crystal  symmetry  case  theory  calculated smallest direct gap [eV]
Pb2ZrTiO6  Amm2  +1% uniaxial strain along [100]  DFT (r2SCAN)  2.594